Computed values

crystal  symmetry  system  experimental value  method  remark  result
ordered CdS$_{0.2}$Te$_{0.8}$ (100)  Imm2, No. 44  4.5 Å thin film  -  DFT-r2SCAN  -  valence band maximum below the vacuum level 5.75 eV
CuAu-ordered copper indium disulfide  -  chromium at the indium position, substitution level 1/8  -  r²SCAN+rVV10  -  net magnetic moment of the simulation cell (spin only) 3 μB; largest local spin magnetic moment μ$_{spin}$ 3.059 μB
zinc silver titanium oxide (Zn$_6$AgTi$_7$O$_{21}$)  P1, No. 1  middle one of the dopant pairs  -  DFT-HSE06  -  calculated largest gap near E$_F$ 2.349 eV; calculated gap between the highest occupied and lowest unoccupied levels 1.310 eV; net magnetic moment of the simulation cell (spin only) 2 μB; largest local spin magnetic moment μ$_{spin}$ 0.769 μB
yttrium cobalt phosphide (YCo$_2$P$_2$)  P$\bar{3}$m1, No. 164  neutral phosphorus vacancy defect, pure-element reservoirs, 30-atom supercell  -  DFT (LDA)  doubtful: it includes the strain energy of another functional's geometry  formation energy 4.81 eV
Pb$_7$S$_5$Se$_2$  I4/mmm, No. 139  -  -  DFT-HSE06  -  calculated largest gap near E$_F$ 0.831 eV; calculated gap between the highest occupied and lowest unoccupied levels 0.831 eV
WNiAl  Cmmm  -  -  DFT-r2SCAN  -  unit-cell edge length a 4.053 angstrom; cell length b 9.840 angstrom; c 4.060 angstrom; D$_{calc}$ 11.06 g cm⁻³; mean nearest-neighbour (NN) spacing 2.530 angstrom; smallest interatomic separation 2.491 angstrom
Au$_5$CuSn$_6$ intermetallic  P$\bar{3}$1m, No. 162  -  -  SevenNet-0 (machine-learned potential)  -  enthalpy of formation -0.16 eV/atom
MgScZnIn intermetallic  F$\bar{4}$3m, No. 216  (110)-oriented surface, 7.2 Å thin film  -  DFT-r2SCAN  -  E$_{vac}$ − E$_F$ 4.13 eV
cesium sodium arsenide (CsNa$_2$As)  Pmmn, No. 59  lithium at the sodium position, substitution level 1/16  -  DFT-r2SCAN  -  calculated largest gap near E$_F$ 0.609 eV; calculated gap between the highest occupied and lowest unoccupied levels 0.609 eV
molybdenum ruthenium silicide (MoRu$_3$Si$_2$)  P4/mmm, No. 123  (101)-oriented surface, 11.0 Å thin film  -  PET-OMAD-S (machine-learned potential)  -  surface energy 2.80 J m-2
Y$_5$Ru$_2$Ga intermetallic  Fmmm, No. 69  cadmium at the gallium position, substitution level 1/4  -  DFT (LDA)  -  density of states within about 0.4 eV of the Fermi energy 0.789 states/eV per atom
ScHf2Si2  P4/mbm  -  -  HSE03+SOC  -  calculated band-gap energy 0.00 eV
LaH2Cl  -  neutral Cl vacancy in a sheet, 72-atom cell, from the pure elements  -  r²SCAN+D3(BJ)  -  formation energy 4.55 eV
barium palladium nitride (Ba$_6$PdN)  R$\bar{3}$, No. 148  carbon at the nitrogen position, substitution level 1/4  -  HSEsol  -  density of states within about 0.4 eV of the Fermi energy 0.802 states/eV per atom
calcium scandium selenide (CaScSe$_2$)  R$\bar{3}$m, No. 166  -  -  r²SCAN+SOC  doubtful: it includes the strain energy of another functional's geometry  enthalpy of formation -2.04 eV/atom
tantalum chromium aluminum carbide (TaCrAlC)  P6$_3$mc, No. 186  (10$\bar{1}$0)-oriented surface, 12.9 Å thin film  -  DFT-HSE06  -  net magnetic moment μ 0.60 μ_B/atom
IrPd$_2$Zn$_5$ intermetallic  I4/mmm, No. 139  (100)-oriented surface, 9.7 Å thin film  -  BLYP  -  E$_{vac}$ − E$_F$ 3.96 eV
Ba$_2$BiHgSb (100)  Cmc2$_1$, No. 36  9.8 Å thin film  -  DFT (LDA)  -  EA 3.18 eV
niobium chromium nitride (Nb$_4$CrN$_5$)  I4/m, No. 87  (100)-oriented surface, 10.3 Å thin film  -  DFT-r2SCAN  -  density of states within about 0.2 eV of the Fermi energy 0.327 states/eV per atom; spin polarization ratio near the Fermi energy 14.27 %
ordered PtS$_{0.6}$SeTe$_{0.4}$  P3m1, No. 156  oxygen at the sulfur position (site 3 of 3), substitution level 1/9  -  rVV10  -  substitution energy E$_{sub}$ 0.56 eV
BN$_2$Sc (001)  C2/m, No. 12  4.9 Å thin film  -  DFT-PBEsol  -  E$_{vac}$ − E$_F$ 4.57 eV
hafnium tin sulfide (HfSn$_2$S$_6$)  P$\bar{3}$m1, No. 164  neutral hafnium vacancy defect, pure-element reservoirs, 36-atom supercell  -  rev-vdW-DF2  -  formation energy 8.93 eV
FePt$_2$ intermetallic  I4/mmm, No. 139  (101)-oriented surface, 13.2 Å thin film  -  DFT-HSE06  -  density of states within about 0.2 eV of the Fermi energy 0.348 states/eV per atom; spin polarization ratio near the Fermi energy -15.70 %; largest local spin magnetic moment μ$_{spin}$ 3.718 μB
CaGeO$_5$Ti  C2/c, No. 15  tantalum at the titanium position, substitution level 1/4  -  SOGGA11  doubtful  net magnetic moment of the simulation cell (spin only) 0.028 μB; largest local spin magnetic moment μ$_{spin}$ 0.011 μB
indium gallium aluminum antimonide (InGa$_2$Al$_3$Sb$_6$)  Cm, No. 8  silicon at the gallium position (site 2 of 2), substitution level 1/6  -  r²SCAN+rVV10  doubtful  substitution energy E$_{sub}$ 1.40 eV
Sr3Mg2Cu2As4  P-3m1  -  -  DFT (LDA)  doubtful: it includes the strain energy of another functional's geometry  enthalpy of formation -0.89 eV/atom
AsGa$_4$NP$_2$ (010)  Cm, No. 8  5.6 Å thin film  -  r²SCAN+D4  -  valence band maximum below the vacuum level 5.50 eV
HfCoPt$_2$ intermetallic  I4/mmm, No. 139  (100)-oriented surface, 7.8 Å thin film  -  PET-OMat-S (machine-learned potential)  -  surface energy 2.08 J m-2
In4Ga2AlAs7  Cm  neutral Ga interstitial, 42-atom cell, from the pure elements  -  PET-OMat-S+D3(BJ) (machine-learned potential)  -  formation energy 1.79 eV
TaCo$_3$ intermetallic  I4/mmm, No. 139  -  TaCo3 (α, Cu3Au type, Pm-3m): density = 12.25 g/cm³ (X-ray density, metastable phase, X-ray diffraction)  DFT-PBEsol  -  unit-cell edge length a 3.600 angstrom; c 7.265 angstrom; D$_{calc}$ 12.62 g cm⁻³; mean nearest-neighbour (NN) spacing 2.545 angstrom; avg. distance from Ta to its 12 NNs 2.553 angstrom
TiPdIn  P-62m  -  -  DFT-PBEsol  -  compression modulus 137 GPa
ordered SnS$_{0.4}$Se$_{1.6}$  C2/m, No. 12  2D form, 2 monolayers  -  r²SCAN+D3(BJ)  -  EA 5.26 eV